{"compound": "Cu₁₆GaB₁₅Se₃₂", "space_group": "I4̄, tetragonal", "system": "(101) slab", "method": "DFT-r2SCAN", "surface formation energy [J/m²]": 0.5}
{"compound": "CdZn2Se3", "space_group": "Cc", "method": "HSE06+D3", "net spin moment [μB/atom]": 0.0}
{"compound": "Pb₂CdTeO₆", "space_group": "P2₁/c, monoclinic", "method": "r2SCAN+rVV10", "heat of formation [eV atom⁻¹]": -1.3}
{"compound": "InSiSe3", "space_group": "P-31m", "system": "neutral Se vacancy, Se-rich", "method": "HSE06+D3", "energy of formation [eV]": 2.6}